Simulation summary

PET-OMat-S (machine-learned potential) run on Ru2Ge (Pnma) finished: polycrystalline shear modulus in the Voigt-Reuss-Hill approximation = 85.60 GPa, polycrystalline Young's modulus (Hill) = 228.1 GPa, highest zone-center phonon frequency of the computed cell = 274.9 1/cm, Poisson's ratio ν_H in the Hill approximation = 0.332, longitudinal wave velocity of the polycrystalline aggregate = 5.604 km/s, polycrystalline transverse sound velocity = 2.810 km/s
DFT-HSE06 run on hexagonal TiB2, P-on-B substitution, 1 in 16 finished: density of states N(E) averaged over approximately E_F ± 0.4 eV = 0.191 states/eV per atom
HSE12s run on GdCuS2 (P21/c), (100) surface, 12.5 Å film finished: CBM depth below vacuum = 3.2 eV
rev-vdW-DF2 run on AsS2 (No. 164) finished: single-crystal elastic constant C33 = 41.86 GPa, single-crystal elastic constant C44 = 9.05 GPa, Poisson's ratio ν_H in the Hill approximation = 0.317
DFT-HSE06 run on RbAu2AsS4 (No. 23) finished: calculated electronic band gap = 2.4 eV
TASK run on Bi3GaO6(001) (No. 14), 16.2 Å film (remark: doubtful: the cells may differ in a second way, such as a distortion that only some of them made, so their differences needn't come from the stated change) finished: CBM depth below vacuum = 2.0 eV
DFT-r2SCAN run on Hf2Ni2Sn (P42/mnm), (100) surface, 14.0 Å film finished: work function Φ = 3.8 eV
rVV10 run on Ge2ZrF8 (No. 12) finished: E_form = -2.9 eV/atom